formula & space group & system & functional & calculated bandgap [eV] & experiment \\
\hline
hexagonal AuO$_2$Rh & P6$_3$/mmc, #194 & - & optB88-vdW & 0.41 & - \\
orthorhombic ordered Al$_{0.25}$Ga$_{0.75}$N & Pmm2, #25 & - & PBEsol & 2.20 & Al0.25Ga0.75N (alloy): optical gap 4.2 eV (film, nanostructure, 10 K, approximate absorption edge, waveguide layer in GaN quantum dot heterostructure, photoluminescence excitation) \\
tetragonal AlPdRhZn & P4mm, #99 & ε = +3% along [110], all other strain components zero & MS2 & 0.00 & - \\
α′-Ag$_3$In & - & -1% uniaxial strain parallel to [111] & LAK & 0.00 & - \\
rhombohedral ordered Sc$_{0.5}$In$_{0.5}$N & R$\bar{3}$m, #166 & at 10 GPa & WC & 1.87 & - \\
herzenbergite (SSn) & - & -2.25% biaxial (001) strain at constant perpendicular cell length & HSE06 & 1.01 & unstrained SSn (Pnma): band gap 1.09 eV \\
PF5 & P63/mmc & at 0.5 GPa & revM11 & 15.74 & - \\
Mg4ZnS5 & R3m & - & HSE06 & 3.89 & - \\